Calculated properties

MoSc5N6 (C2/m, #12), P replacing N (PN) (site 2 of 2), 1 out of 18
functional: r²SCAN+D3(BJ)-ATM
remark: doubtful: it includes the strain energy of another functional's geometry
substitution energy: 3.55 eV

(1 1 0) ZnPd4Pt4 surface (I4/mmm, #139), thickness t = 11.6 Å
functional: r²SCAN
near-Fermi-level density of states (DOS, window half-width ≈ 0.2 eV): 1.102 states/eV per atom

ZnTaTi2 (P4/mmm, #123)
functional: GGA-PBEsol
near-Fermi-level density of states (DOS, window half-width ≈ 0.2 eV): 1.310 states/eV per atom
average Fermi velocity: 2.897 10⁵ m/s

Pt2TeSCl4 (P1, #1)
functional: r²SCAN+rVV10
Hill-averaged shear modulus GH: 13.19 GPa
E_Hill: 33.61 GPa
mixing energy relative to PtTeCl2 and PtSCl2 in the P-1 structure: 13.39 meV per atom
Voigt-Reuss-Hill Poisson ratio ν_VRH: 0.274